Simulation summary

| crystal | system | method | remark | CBM depth below vacuum [eV] |
|---|---|---|---|---|
| SnGeSe2 | 2D sheet, uniaxial strain of +0.8% in the sheet plane, transverse to the shortest primitive vector | HSE | doubtful | 3.11 |
| Hf2TiSnS8 | 2D sheet | GGA-PBEsol | - | 5.80 |
| TiSSe | 2D sheet, keeping the HfSSe lattice | HSE | doubtful | 4.97 |
| SnCdSe2 | 2D sheet, +0.75% uniaxial strain along the shortest lattice vector | r2SCAN+D3(BJ) | doubtful | 3.97 |
| CoNiBr4 | 2D sheet | LDA+U | - | 5.12 |
| CrMoO6 | 2D sheet, +1% in-plane biaxial strain | LDA | doubtful | 7.76 |
| SnS | 2D sheet | r²SCAN | doubtful: it relaxed to a cell whose proportions differ from the given one's by over 8% | 3.09 |
| Sn3S4Se2 | sheet | HSE06@PBE | - | 4.93 |
| Pt3SeS5 | 2D sheet | GGA-PBE | doubtful | 4.65 |
| As2Se3 | 2D sheet, uniaxial Δa/a_0 = +1.6% at fixed transverse dimensions, with a the shortest lattice vector | LDA | - | 4.03 |
| SnSe | 2D sheet | GGA-PBE | doubtful: the cell's symmetry or starting geometry may have kept it from a lower structure | 3.47 |
| PbTiCl3I3 | 2D sheet, +0.8% in-plane biaxial strain | PW91 | doubtful | 4.80 |